Q: What does PBEsol give for AlInGa2S6 (R3) (+2.4% biaxial strain in the (0001) plane)?
A: The a is 6.374 Å, the lattice parameter c is 16.50 Å, the density ρ is 4.065 g/cm3, the average distance from each atom to its closest neighbor is 2.445 Å, the distance from indium to the closest atom in its first coordination shell is 2.557 Å and the maximum distance from In to its first-shell neighbors is 2.706 Å.

Task: estimate the PBE+D3(BJ) result for B₄N₂PAs (Imm2).
Answer: a 2.975 Å, length of lattice vector b 13.19 Å, lattice parameter c 5.161 Å, density ρ 2.904 g/cm3 and average distance from each atom to its closest neighbor 1.706 Å